At the r2SCAN meta-GGA level, trigonal CdHgSSe in P3m1, no. 156 shows a volume of 27.5 Å³ per atom.
According to LAK, AgCuCoSn in Pmm2 (+4.5% shear strain between [010] and [100]) has a computed band gap of 0.00 eV.
At the DFT (PBEsol) level, Cd2InVO6 in C2/m (+1% uniaxial strain along [001]) shows an energy relative to the unstrained cell of 0.786 meV/atom and a uniaxial stress, positive in tension of 2.318 GPa.
At the DFT (PBEsol) level, rhombohedral MgSi$_{2}$ in R$\bar{3}$m, no. 166 (+1.6% uniaxial strain along [0001], other dimensions held) shows a mean distance to the nearest neighbour of 2.541 Å, a shortest distance from Si to its first shell of neighbours of 2.377 Å and a longest distance from Si to its first shell of neighbours of 2.377 Å.
According to SCAN, rhombohedral NaInF$_{4}$ in R$\bar{3}$m, no. 166 has a volume of 12.5 Å³ per atom.
According to DFT (PBE), orthorhombic WTiO$_{4}$ in Cmmm, no. 65 has a volume of 11.1 Å³ per atom.
According to SevenNet-0+D3(BJ) (machine-learned potential), cubic CsSnI$_{3}$ has a bulk modulus of 16 GPa.
According to DFT (PBEsol), Ge₃SSeTe in No. 156 has a volume of 22.4 Å³ per atom.
At the DFT (PBE) level, ilmenite-type MgSnO$_{3}$ (at 2.5 GPa) shows a mean electron mass of 0.27 electron masses.
At the DFT (PBE) level, trigonal Na$_{3}$Bi$_{2}$PS$_{6}$ in P$\bar{3}$m1, no. 164 shows a density of 4.343 g/cm³, a mean distance to the nearest neighbour of 2.790 Å, a lattice constant a of 3.932 Å, a lattice constant c of 20.29 Å and a mean distance from the Na site to its 6 nearest neighbours of 2.920 Å.
At the bond-order (force field) level, orthorhombic Cd$_{2}$ZnTe$_{3}$ in Imm2, no. 44 (+0.75% uniaxial strain along [001]) shows a lowest optical phonon at the zone centre (negative if imaginary) of 60.83 cm⁻¹.
According to rSCAN, orthorhombic SrGa$_{2}$Se$_{4}$ in Cccm, no. 66 (remark: doubtful) has a hole mass (harmonic mean over directions) of 0.691 m_e.